Computed values

When the aqueous [Hf(OH)5(H2O)]⁻ ion (octahedral coordination, spin singlet) is calculated with ωB97M-V/SMD//B3LYP-D4 with no outer waters, the lowest Wiberg index between hafnium and a hydroxo ligand is 0.64, the largest Hf–hydroxide Wiberg bond order is 0.77 and the Wiberg bond order between Hf and coordinated water is 0.25.